Calculated properties

formula & case & method & remark & result \\
\hline
interstitial H near the interface of SiO2 with GaN of either polarity & interface 2: amorphous SiO2 on the (000-1) N-terminated face of GaN, site 3.4 Å into the SiO2, bonded to 1 O at q = +1, to 1 Ga at q = -1 & TASK & one site in one model; includes a wider rearrangement of the stack; the same calculation in HSE06 missed its lab check & transition level above valence band of GaN (+1/-1) 2.59 eV \\
near-interface N dangling bond back-bonded to three Ga atoms in Al2O3/GaN(0001) & 1.3 Å deep in GaN, interface 2, N-face (000-1) GaN/Al2O3 & r²SCAN & one site in one model; the same calculation in HSE06 failed its lab check on Si and SiC & transition level above valence band of GaN (0/-1) 0.96 eV \\